- BiCrO₃ (Pnma): r2SCAN+rVV10 heat of formation -1.91 eV per atom
- Sc4As3Te (Cmmm): r²SCAN heat of formation -1.54 eV per atom
- CuHg₂InSe₄ (Pmn2₁): r²SCAN heat of formation -0.41 eV per atom
- MgIn2Te4 (R-3m): r2SCAN+rVV10 heat of formation -0.52 eV per atom
- SrCu2Zn3 (Cmcm): r²SCAN heat of formation -0.21 eV per atom
- TiRu4Al3 (I4/mmm): r²SCAN heat of formation -0.79 eV per atom
- Ta₃MnFe₈ (P3m1): r²SCAN heat of formation -0.09 eV per atom
- Ba₄BiAu₇F₃₂ (P1): r²SCAN heat of formation -2.21 eV per atom
- Zn₃(AsO₄)₂ (P2₁/c): r2SCAN+rVV10 heat of formation -1.55 eV per atom
- SrPtIn₄ (Cmcm): r2SCAN+rVV10 heat of formation -0.61 eV per atom
- EuCuH3 (Pm-3m): r²SCAN heat of formation -0.41 eV per atom
- Rb2SnO2S (Cmcm): r2SCAN+rVV10 heat of formation -1.66 eV per atom
- KBaVS₄ (Pnma): r2SCAN+rVV10 heat of formation -1.63 eV per atom
- Th5GeSe4 (I4/m): r²SCAN heat of formation -1.60 eV per atom
- Ag₂SiTe₂S (Cmc2₁): r²SCAN heat of formation -0.18 eV per atom
- Cu₂Al₂SeS₃ (C2): HSE heat of formation -0.94 eV per atom